Crystal; Symmetry; Case; measured; Theory; Remark; Result
Sc2GaN3; P-3m1; -1.2% isotropic strain within the (0001) plane; -; PET-MAD-S 1.6 (machine-learned potential); -; "E_strain 5.128 meV per atom; mean in-plane normal stress in the tension-positive convention -6.565 GPa"
Pt3Cu4Al5; Cmm2; -; -; SevenNet-0 (machine-learned potential); doubtful: it relaxed to a cell whose proportions differ from the given one's by over 8%; lowest Γ-point phonon frequency excluding acoustic modes (imaginary reported as negative) -113.8 cm^-1
BN; P63/mmc; -; formation enthalpy -252.5 kJ/mol (hexagonal, 298 K); SevenNet-l3i5 (machine-learned potential); doubtful: it includes the strain energy of another functional's geometry; enthalpy of formation -1.31 eV per atom
Li2CdZnF6; R3; +2.4% uniaxial strain along [11-20], other dimensions held; -; WC; -; computed Eg (direct) 3.987 eV